First-principles data

Task: estimate the r²SCAN+D3(BJ) result for H3OI [R3m].
Answer: volume 16 Å³ per atom

Q: What does r²SCAN+rVV10 give for Nb2AsP [Cm]?
A: The formation energy is -1.0 eV per atom.

Task: estimate the TM result for In2Al2N3As [Pmm2].
Answer: density of states within about 0.2 eV of the Fermi level 0.117 states/eV per atom

Task: estimate the LAK result for ZrCoNiSi$_{2}$ [#119] (-1% [001] uniaxial strain).
Answer: density of states within about 0.2 eV of the Fermi level 0.342 states/eV per atom, spin polarisation near the Fermi level 10.12 % and largest spin moment on one atom 1.186 μB

Q: What does r²SCAN give for YZrPtPd [#216]?
A: The density is 10.08 g/cm³, the mean distance to the nearest neighbour is 2.954 Å, the lattice constant a is 6.822 Å and the mean distance from the Zr site to its 8 nearest neighbours is 2.954 Å.

Task: estimate the HSE result for AuIrSe$_{2}$ [#166] (fixed AuIrS$_{2}$ cell).
Answer: calculated smallest direct gap 2.429 eV

Q: What does LDA give for 2H-CuAlO$_{2}$?
A: The lowest optical phonon at the zone centre (negative if imaginary) is 79.09 cm⁻¹.

Q: What does LDA give for ScTi$_{7}$ [#187]?
A: The volume is 17 Å³ per atom.

Q: What does r²SCAN give for ordered Ba$_{0.5}$Sr$_{0.5}$Cu$_{2}$O$_{2}$ [#119]?
A: The density is 5.771 g/cm³, the mean distance to the nearest neighbour is 1.976 Å, the lattice constant a is 5.610 Å, the mean distance from Ba to its 6 nearest neighbours is 2.742 Å and the mean distance from Sr to its 6 nearest neighbours is 2.691 Å.

Q: What does HSE give for BaMgAg$_{2}$V$_{2}$O$_{8}$ [#147] (remark: without LO-TO splitting)?
A: The highest zone-center phonon is 911 cm⁻¹.

Q: What does PET-OMat-S (machine-learned potential) give for Ba2Rh4Ga2AsP [Amm2]?
A: The bulk modulus is 60 GPa.

Q: What does r²SCAN+rVV10 give for PdNi2InSb [P3m1] (at 2.5 GPa)?
A: The density of states within about 0.2 eV of the Fermi level is 0.495 states/eV per atom.

Q: What does GGA-PBEsol give for Rb$_{3}$AlH$_{6}$ [#225]?
A: The electron effective mass is 0.36 electron masses.

Q: What does HSE give for ZrPd$_{2}$Mg [#225]?
A: The volume is 17 Å³ per atom.

Task: estimate the HSE result for NaAgGa$_{2}$O$_{4}$ [#166] (1/1 superlattice).
Answer: onset of strong absorption (10 per μm) 4.406 eV, reflectance at 589 nm 13.44 %, refractive index at 589 nm 2.158, extinction coefficient at 589 nm 0.000, refractive index at 193 nm 2.151 and extinction coefficient at 193 nm 1.421

Task: estimate the GGA-PBEsol result for ordered Mg$_{2}$Si$_{0.5}$Ge$_{0.5}$O$_{4}$ [#82].
Answer: formation energy -2.6 eV per atom